Computed values

| Compound | Symmetry | System | Functional | Remark | Result | experimental value |
|---|---|---|---|---|---|---|
| monoclinic MnCo₂Pt₈ | C2/m | biaxially strained by -2% in the (100) plane | DFT (PBEsol) | - | lattice constant a 14.08 Å; lattice constant b 3.762 Å; lattice constant c 5.959 Å; density 18.84 g/cm³; mean distance to the nearest neighbour 2.627 Å; shortest distance from Mn to its first shell of neighbours 2.659 Å | - |
| C10H16N4O4 | P21/c | at 3 GPa | r2SCAN+D3(BJ) | - | lattice constant a 4.728 Å; lattice constant b 21.83 Å; lattice constant c 6.879 Å; density 1.545 g/cm³; mean distance to the nearest neighbour 1.113 Å; shortest distance from N to its first shell of neighbours 1.029 Å | - |
| hexagonal NaLaNiCuAs₂ | P6̄m2 | - | DFT (r2SCAN) | - | lattice constant a 4.096 Å; lattice constant c 16.78 Å; density 5.913 g/cm³; mean distance to the nearest neighbour 2.602 Å; shortest distance from La to its first shell of neighbours 3.041 Å; longest distance from La to its first shell of neighbours 3.272 Å | - |
| tetragonal TlMnOSe | P4/nmm | - | DFT (r2SCAN) | - | lattice constant a 4.163 Å; lattice constant c 10.11 Å; density 6.716 g/cm³; mean distance to the nearest neighbour 2.409 Å | - |
| trigonal InSiO₃ | P3̄1m | -2% [11̄00] uniaxial strain | hybrid DFT (HSE06) | - | lattice constant a 5.133 Å; lattice constant c 5.799 Å; density 4.731 g/cm³; mean distance to the nearest neighbour 1.754 Å; shortest distance from In to its first shell of neighbours 2.143 Å; longest distance from In to its first shell of neighbours 2.175 Å | - |
| orthorhombic ScMn₂B₆ | Immm | FM | DFT (r2SCAN) | - | lattice constant a 3.036 Å; lattice constant b 6.235 Å; lattice constant c 8.226 Å; density 4.686 g/cm³; mean distance to the nearest neighbour 1.887 Å | - |
| orthorhombic CrRuTe | Cmcm | under 4 GPa | rVV10 | - | lattice constant a 3.619 Å; lattice constant b 16.23 Å; lattice constant c 3.929 Å; density 8.076 g/cm³; mean distance to the nearest neighbour 2.508 Å; mean distance from the Ru site to its 10 nearest neighbours 2.650 Å | - |
| orthorhombic Y₃Sc₂InN₆ | Pmm2 | - | hybrid DFT (HSE06) | - | lattice constant a 3.330 Å; lattice constant b 4.749 Å; lattice constant c 9.972 Å; density 5.850 g/cm³; mean distance to the nearest neighbour 2.320 Å | - |
| Ga | R-3m | -2.25% biaxial strain in the (0001) plane | DFT (r2SCAN) | - | lattice constant a 6.839 Å; lattice constant c 18.57 Å; density 5.540 g/cm³; mean distance to the nearest neighbour 2.498 Å; shortest distance from Ga to its first shell of neighbours 2.400 Å; longest distance from Ga to its first shell of neighbours 2.665 Å | unstrained Ga (orthorhombic, Cmce): density = 5.9 g/cm³ (293 K) |
| monoclinic Tl₂Cu₂ZrSe₄ | C2/m | biaxially strained by -0.5% in the (001) plane | hybrid DFT (HSE06) | - | lattice constant a 14.37 Å; lattice constant b 3.920 Å; lattice constant c 7.991 Å; density 7.346 g/cm³; mean distance to the nearest neighbour 2.643 Å; shortest distance from Se to its first shell of neighbours 2.435 Å | - |
| trigonal CdSnS | P3m1 | - | DFT (r2SCAN) | - | lattice constant a 3.894 Å; lattice constant c 5.459 Å; density 6.096 g/cm³; mean distance to the nearest neighbour 2.793 Å; shortest distance from Sn to its first shell of neighbours 2.839 Å; longest distance from Sn to its first shell of neighbours 3.082 Å | - |
| TiAl3-type VPt₃ | - | spin polarisation off | DFT (PBEsol) | - | lattice constant a 3.843 Å; lattice constant c 7.791 Å; density 18.36 g/cm³; mean distance to the nearest neighbour 2.717 Å | VPt3 (TiAl3 type (DO22), I4/mmm): a = 3.86 Å |
| tetragonal Hf₂ZrTiO₈ | I4̄2m | - | DFT (PBEsol) | - | lattice constant a 4.996 Å; lattice constant c 10.34 Å; density 8.034 g/cm³; mean distance to the nearest neighbour 1.972 Å | - |
| rhombohedral Fe₂AsI | R3m | - | rev-vdW-DF2 | doubtful: the run may have ended in a false, metastable or unconverged electronic or spin state | lattice constant a 3.623 Å; lattice constant c 22.02 Å; density 6.237 g/cm³; mean distance to the nearest neighbour 2.469 Å; shortest distance from As to its first shell of neighbours 2.386 Å; longest distance from As to its first shell of neighbours 2.431 Å | - |
| tetragonal Hf₅Zn₄Al | P4/mmm | - | DFT (r2SCAN) | - | lattice constant a 3.241 Å; lattice constant c 16.97 Å; density 11.00 g/cm³; mean distance to the nearest neighbour 2.840 Å | - |
| rocksalt barium sulfide | - | - | DFT (PBEsol) | - | lattice constant a 6.343 Å; density 4.410 g/cm³; mean distance to the nearest neighbour 3.171 Å; shortest distance from S to its first shell of neighbours 3.171 Å; longest distance from S to its first shell of neighbours 3.171 Å | a = 6.35 Å (rock salt, 298 K), density = 4.25 g/cm³ (cubic, 298 K) |